Calculated properties

Within HSE06 on r2SCAN geometries, an O atom (bonded to 2 In, 1 Ga and 1 Zn; 3.55 Å from the defect) at interstitial H (charge +1; as a hydroxyl; nearest metals Zn at 2.5 Å, In at 2.8 Å, In at 2.8 Å, Ga at 3.0 Å and In at 3.1 Å) in InGaZnO<sub>4</sub> (amorphous, quench rate = 270 K/ps) (remark: such values missed their lab check; a learned potential made the glass) is found to have a ¹⁷O quadrupolar coupling constant C_Q of 3.41 MHz.